DFT results

ordered In₀.₅Ga₀.₅As₀.₅Sb₀.₅ (space group P3m1), (112̄0) slab, 8.7 Å film by PW91 => electron affinity (EA) 3.83 eV
CdO, (10-10) film, about 12 Å thick, with Mg for the outermost Cd by vdW-DF-C09 => electron affinity (EA) 4.43 eV
Hf2ZrSe6 (space group C2/m), sheet, 2 layers by rev-vdW-DF2 => electron affinity (EA) 5.33 eV
cerussite (lead carbonate), (001) slab, 17.1 Å film by SCAN => electron affinity (EA) 2.64 eV
Ge₄SiSn (space group P3m1), (112̄0) slab, 8.3 Å film, hydrogen-capped by rev-vdW-DF2 => electron affinity (EA) 3.85 eV
indium gallium arsenide (InGa₂As₃) (space group Imm2), (010) slab, 18.3 Å film by PBE+D3 => electron affinity (EA) 4.16 eV
beta-gallium selenide, isolated sheet, 1 layer by PBE+D3(BJ) => electron affinity (EA) 3.80 eV; vs experimental value: GaSe (phase not stated): electron affinity = 3.35 eV
alpha-tin monoxide, isolated sheet, 1 layer by LDA => electron affinity (EA) 2.53 eV; vs experimental value: SnO (P4/nmm): electron affinity = 3.8 eV (printed film about 4 nm thick, UPS)